First-principles data

According to BEEF-vdW, Mo₂C(010) surface in Pnnm, No. 58 (13.0 Å film) (remark: doubtful: it includes the strain energy of another functional's geometry) has a surface energy per unit area of 3.0 J m⁻².

At the TM level, SrTa₂O₆(112̄0) surface in P3̄1m, No. 162 (10.6 Å film) shows an EA of 3.3 eV.

At the PBEsol+SOC level, CaCo2B2N in I4/mmm shows a magnetic moment per atom of 0.1 μB/atom.

At the DFT-PBEsol level, the (110) surface of Zn2OSe in I-42d (7.2 Å film) shows a valence band maximum below the vacuum level of 5.7 eV.

At the vdW-DF-C09 level, Nb₂B₃(001) surface in Cmcm, No. 63 (7.8 Å film) shows a work function φ of 4.1 eV.

At the r²SCAN+rVV10 level, Mn substituting for Ru (next to 4 Al, 6 Ru and 4 Ta) in TaRu5Al4 in P4/mmm (1 in 20) shows a ΔE_sub of 1.3 eV.

At the SOGGA11 level, Hf2CoCu3Al2 in P3m1 shows a density of states within about 0.4 eV of the Fermi energy of 0.521 states/eV per atom.

According to rVV10, a 2D sheet of CaSb₂F₁₂ in C2, No. 5 (2 layers) (remark: doubtful) has a harmonic mean of the directional hole effective masses of 5.156 mₑ.